{"compound": "In3GaP3As", "space_group": "R3m", "system": "-2% biaxial strain in the (0001) plane", "method": "GGA-PBEsol", "unit-cell edge length a [angstrom]": 4.033, "c-axis length [angstrom]": 40.95, "volumetric mass density [g/cm3]": 5.027, "mean nearest-neighbour (NN) spacing [angstrom]": 2.469, "min. P–1NN distance [angstrom]": 2.351, "d_max from P to its first coordination shell [angstrom]": 2.541}
{"compound": "ZrSi2O6", "space_group": "C222", "system": "+4.5% biaxial strain in the (010) plane", "method": "GGA-PBE", "unit-cell edge length a [angstrom]": 5.447, "b-axis lattice constant [angstrom]": 9.423, "c-axis length [angstrom]": 6.312, "volumetric mass density [g/cm3]": 2.495, "mean nearest-neighbour (NN) spacing [angstrom]": 1.683, "min. O–1NN distance [angstrom]": 1.642}
{"compound": "beta-Ge3N4", "space_group": "P63/m", "method": "GGA-PBEsol", "unit-cell edge length a [angstrom]": 8.094, "c-axis length [angstrom]": 3.098, "volumetric mass density [g/cm3]": 5.176, "mean nearest-neighbour (NN) spacing [angstrom]": 1.846, "experiment": "a = 8.028, c = 3.077 Å (β); Ge3N4 (rhombohedral, R-3): density 5.29 g/cm³ (X-ray)"}
{"compound": "Rh2NiAgAl12", "space_group": "I4/mmm", "system": "at 2 GPa", "method": "GGA-PBEsol", "unit-cell edge length a [angstrom]": 3.972, "c-axis length [angstrom]": 29.87, "volumetric mass density [g/cm3]": 4.904, "mean nearest-neighbour (NN) spacing [angstrom]": 2.654, "min. Ag–1NN distance [angstrom]": 2.649, "d_max from Ag to its first coordination shell [angstrom]": 2.809}
{"compound": "MgCdSn2O6", "space_group": "R3", "system": "at 3 GPa", "method": "GGA-PBE", "unit-cell edge length a [angstrom]": 5.427, "c-axis length [angstrom]": 14.47, "volumetric mass density [g/cm3]": 6.345, "mean nearest-neighbour (NN) spacing [angstrom]": 2.081, "min. O–1NN distance [angstrom]": 2.058, "d_max from O to its first coordination shell [angstrom]": 2.215}
{"compound": "CsKGe2Cl6", "space_group": "P4/mmm", "method": "GGA-PBEsol", "unit-cell edge length a [angstrom]": 5.167, "c-axis length [angstrom]": 10.35, "volumetric mass density [g/cm3]": 3.185, "mean nearest-neighbour (NN) spacing [angstrom]": 2.788, "min. Ge–1NN distance [angstrom]": 2.558, "d_max from Ge to its first coordination shell [angstrom]": 2.617}
{"compound": "PdPb2", "space_group": "I4/mcm", "system": "at 0.5 GPa", "method": "GGA-PBEsol", "unit-cell edge length a [angstrom]": 6.863, "c-axis length [angstrom]": 5.805, "volumetric mass density [g/cm3]": 12.65, "mean nearest-neighbour (NN) spacing [angstrom]": 2.936, "min. Pd–1NN distance [angstrom]": 2.902, "d_max from Pd to its first coordination shell [angstrom]": 2.952, "experiment": "PdPb2 (CuAl2 type, I4/mcm) at ambient pressure: a = 6.849, c = 5.833 Å (X-ray diffraction)"}
{"compound": "cubic Mn3Ga", "space_group": "Fm-3m", "system": "spins ferromagnetic", "method": "GGA-PBEsol", "unit-cell edge length a [angstrom]": 5.650, "volumetric mass density [g/cm3]": 8.639, "mean nearest-neighbour (NN) spacing [angstrom]": 2.446, "experiment": "Mn3Ga (D0_3, Fm-3m): a = 5.91 Å (cubic, out-of-plane parameter, film on V (001)); Mn3Ga (tetragonal, I4/mmm): density 7184 kg/m³ (300 K, from X-ray cell)"}
{"compound": "In6Ga2Se5S3", "space_group": "P3m1", "system": "-1.5% uniaxial strain along [1-100]", "method": "PBE+D3(BJ)", "unit-cell edge length a [angstrom]": 3.869, "c-axis length [angstrom]": 32.61, "volumetric mass density [g/cm3]": 5.134, "mean nearest-neighbour (NN) spacing [angstrom]": 2.560, "min. Ga–1NN distance [angstrom]": 2.505, "d_max from Ga to its first coordination shell [angstrom]": 2.629}
{"compound": "SrCaTa2O6", "space_group": "I-42m", "system": "-1.5% biaxial strain in the (110) plane", "method": "GGA-PBEsol", "unit-cell edge length a [angstrom]": 5.570, "c-axis length [angstrom]": 7.927, "volumetric mass density [g/cm3]": 7.909, "mean nearest-neighbour (NN) spacing [angstrom]": 2.102, "min. Ta–1NN distance [angstrom]": 1.981, "d_max from Ta to its first coordination shell [angstrom]": 2.027}
{"compound": "AlBAs2", "space_group": "P-3m1", "method": "PBE+D3(BJ)", "unit-cell edge length a [angstrom]": 3.405, "c-axis length [angstrom]": 13.85, "volumetric mass density [g/cm3]": 4.480, "mean nearest-neighbour (NN) spacing [angstrom]": 2.171}
{"compound": "Mo2S3Se", "space_group": "P-3m1", "method": "PBE+D3(BJ)", "unit-cell edge length a [angstrom]": 3.179, "c-axis length [angstrom]": 24.47, "volumetric mass density [g/cm3]": 5.693, "mean nearest-neighbour (NN) spacing [angstrom]": 2.422, "min. Mo–1NN distance [angstrom]": 2.398, "d_max from Mo to its first coordination shell [angstrom]": 2.516}
{"compound": "PbGe5C2", "space_group": "P3m1", "system": "at 0.5 GPa", "method": "rev-vdW-DF2", "unit-cell edge length a [angstrom]": 3.528, "c-axis length [angstrom]": 27.87, "volumetric mass density [g/cm3]": 6.571, "mean nearest-neighbour (NN) spacing [angstrom]": 2.202, "min. C–1NN distance [angstrom]": 1.977, "d_max from C to its first coordination shell [angstrom]": 2.226}
{"compound": "PtNiGeSi", "space_group": "Pmn2_1", "system": "+3% uniaxial strain along [010]", "method": "DFT-LDA", "unit-cell edge length a [angstrom]": 3.412, "b-axis lattice constant [angstrom]": 5.649, "c-axis length [angstrom]": 5.785, "volumetric mass density [g/cm3]": 10.56, "mean nearest-neighbour (NN) spacing [angstrom]": 2.382, "min. Si–1NN distance [angstrom]": 2.335}
{"compound": "Sr2TiIrO6", "space_group": "I4/m", "method": "GGA-PBE", "unit-cell edge length a [angstrom]": 5.582, "c-axis length [angstrom]": 7.926, "volumetric mass density [g/cm3]": 6.876, "mean nearest-neighbour (NN) spacing [angstrom]": 2.106}
{"compound": "GaBN2", "space_group": "P3m1", "system": "+1.6% biaxial strain in the (0001) plane", "method": "r²SCAN", "unit-cell edge length a [angstrom]": 2.932, "c-axis length [angstrom]": 14.30, "volumetric mass density [g/cm3]": 5.079, "mean nearest-neighbour (NN) spacing [angstrom]": 1.676, "min. B–1NN distance [angstrom]": 1.501, "d_max from B to its first coordination shell [angstrom]": 1.530}
{"compound": "Ba3TiO5", "space_group": "I4/mcm", "method": "GGA-PBE", "unit-cell edge length a [angstrom]": 7.424, "c-axis length [angstrom]": 11.98, "volumetric mass density [g/cm3]": 5.430, "mean nearest-neighbour (NN) spacing [angstrom]": 2.245, "min. Ba–1NN distance [angstrom]": 2.675, "d_max from Ba to its first coordination shell [angstrom]": 3.083}
{"compound": "Co4NiSi10", "space_group": "R-3m", "system": "+3% biaxial strain in the (0001) plane", "method": "GGA-PBEsol", "unit-cell edge length a [angstrom]": 3.873, "c-axis length [angstrom]": 45.24, "volumetric mass density [g/cm3]": 4.876, "mean nearest-neighbour (NN) spacing [angstrom]": 2.293, "min. Si–1NN distance [angstrom]": 2.258, "d_max from Si to its first coordination shell [angstrom]": 2.749}
{"compound": "IrCS4", "space_group": "P2_1/c", "system": "-0.75% uniaxial strain along [100]", "method": "GGA-PBEsol", "unit-cell edge length a [angstrom]": 6.885, "b-axis lattice constant [angstrom]": 5.673, "c-axis length [angstrom]": 5.712, "volumetric mass density [g/cm3]": 5.274, "mean nearest-neighbour (NN) spacing [angstrom]": 1.896, "min. C–1NN distance [angstrom]": 1.572}
{"compound": "Sr2NiTeO6", "space_group": "I4/m", "method": "GGA-PBEsol", "remark": "not the ground state", "unit-cell edge length a [angstrom]": 5.507, "c-axis length [angstrom]": 8.065, "volumetric mass density [g/cm3]": 6.212, "mean nearest-neighbour (NN) spacing [angstrom]": 2.074, "experiment": "Sr2NiTeO6 (monoclinic distorted perovskite, C2/m): density 6.15 g/cm³ (X-ray density, X-ray diffraction)"}
{"compound": "TiSi", "space_group": "Cmmm", "system": "-1% biaxial strain in the (010) plane", "method": "GGA-PBEsol", "unit-cell edge length a [angstrom]": 3.590, "b-axis lattice constant [angstrom]": 4.174, "c-axis length [angstrom]": 3.756, "volumetric mass density [g/cm3]": 4.482, "mean nearest-neighbour (NN) spacing [angstrom]": 2.598, "min. Si–1NN distance [angstrom]": 2.598, "experiment": "unstrained TiSi (orthorhombic, Pnma): density 4.24 g/cm³"}
{"compound": "SiO2", "space_group": "Ima2", "method": "GGA-PBEsol", "unit-cell edge length a [angstrom]": 9.821, "b-axis lattice constant [angstrom]": 8.645, "c-axis length [angstrom]": 5.148, "volumetric mass density [g/cm3]": 1.826, "mean nearest-neighbour (NN) spacing [angstrom]": 1.615, "min. O–1NN distance [angstrom]": 1.609, "experiment": "SiO2 (crystalline silica): density 2.66 g/cm³"}
{"compound": "Zr2NbN3", "space_group": "P-3m1", "system": "+1.2% biaxial strain in the (11-20) plane", "method": "GGA-PBE", "unit-cell edge length a [angstrom]": 3.235, "c-axis length [angstrom]": 7.918, "volumetric mass density [g/cm3]": 7.423, "mean nearest-neighbour (NN) spacing [angstrom]": 2.262, "min. Nb–1NN distance [angstrom]": 2.244, "d_max from Nb to its first coordination shell [angstrom]": 2.267}
{"compound": "HfZr3O8", "space_group": "Pmm2", "system": "+1% uniaxial strain along [010]", "method": "GGA-PBEsol", "unit-cell edge length a [angstrom]": 3.558, "b-axis lattice constant [angstrom]": 7.226, "c-axis length [angstrom]": 5.161, "volumetric mass density [g/cm3]": 7.261, "mean nearest-neighbour (NN) spacing [angstrom]": 2.070, "min. Hf–1NN distance [angstrom]": 2.058}